Calculated properties

Crystal, System, Theory, Remark, Result
Pca2₁ HfO₂ with 6.25% Y on cation sites and 3.12% F on anion sites, "stress-free, one quasi-random Hf30Y2O62F2 cell, uniform polarization reversal with oxygen crossing the cation planes, through Pbcm", LDA, not checked against measurements, "activation barrier for ferroelectric switching 153.7 meV per formula unit; energy of the switched state relative to the initial state, with the dopant sites unchanged -0.1 meV per formula unit; half of the polarisation reversal 2P_s along the c-axis 65.6 μC/cm2"
wurtzite Al0.67Sc0.33N with La on 8.33% of the cation sites, "(0001) film at -3% biaxial strain, one quasi-random Al28Sc16La4N48 cell, lowest unconstrained path found for polarization reversal in 48 formula units", LDA, not checked against measurements, activation barrier for ferroelectric switching 56.6 meV per formula unit
Ca-doped polar orthorhombic Hf₀.₅Zr₀.₅O₂ (Pca2₁) with Ca on 3.12% of cation sites and charge-compensating vacancies on 1.56% of O sites, "(111) film at -2% biaxial strain, one quasi-random Zr16Hf15CaO63 cell, lowest unconstrained path found for polarization reversal in 32 formula units", r²SCAN+rVV10, not checked against measurements, activation barrier for ferroelectric switching 29.9 meV per formula unit
In-substituted wurtzite GaN (33.3% cation-site substitution), "(0001) film at -3% biaxial strain, one quasi-random Ga32In16N48 cell, lowest unconstrained path found for polarization reversal in 48 formula units", HSE06 on r²SCAN+rVV10 geometries, not checked against measurements, activation barrier for ferroelectric switching 107.3 meV per formula unit